DFT results

r²SCAN run on Hf8BC7 (Fm-3m), NSP calculation finished: E_form = -1.01 eV/atom
r²SCAN run on InSbS (C2/m) finished: high-frequency dielectric constant ε∞ (r2SCAN) = 8.69
r2SCAN, harmonic run on Cu2SiTe2Se (Cmc21) finished: r2SCAN-calculated lowest optical vibrational frequency at Γ (minus sign for imaginary modes) = 44 cm-1, max. phonon frequency at q = 0 (r2SCAN, without NAC) = 364 cm-1, DFT (r2SCAN) frequency of the lowest-lying period-doubling lattice mode (imaginary taken as negative) = 38 cm-1, wavenumber of the largest imaginary mode at the r²SCAN level (written as negative, 0 if absent) = 0 cm-1, max. phonon freq. (r2SCAN) = 379 cm-1, first moment of the normalized r2SCAN phonon density of states = 156 cm-1
r²SCAN run on Ba17MgCr12S36 (P1) finished: atomic volume = 23.8 Å³/atom
r²SCAN run on LaUO4 (R-3m) finished: particle elongation (Gibbs–Wulff construction) = 1.68, ECS flatness = 1, percentage of total facet area from the dominant form in the equilibrium morphology = 93 %, Wulff-averaged surface energy = 0.731 J/m², E_form (5 nm NP) = -3.656 eV/atom
r²SCAN run on layered LiMoO2 (R-3m) finished: density = 6.29 g cm⁻³, energy above the lowest-energy combination of other phases = 103 meV atom⁻¹, cohesion energy = 5.21 eV/atom, density of states at the Fermi level = 0.23 per eV per atom
r²SCAN run on YRhGa3Ge (I4mm) finished: atomic volume = 18.4 Å³/atom
r²SCAN run on magnesium tantalate (MgTa2O6) (P321), (03-32) slab finished: specific surface energy = 1.44 J/m²
r2SCAN+rVV10 run on Zn2BeSe3 (I-4m2) finished: modulus of elasticity in shear = 36 GPa, Young's modulus = 93 GPa
r²SCAN run on Ti3Ni4 (R-3) finished: E_form = -0.40 eV/atom
r²SCAN run on RbTlSe3(100) surface (P21/c) (remark: perhaps lowered by a distortion) finished: specific surface energy = 0.10 J/m²
HSE06 run on Cs3Mg2Cl7 (I4/mmm) finished: calculated Eg = 6.07 eV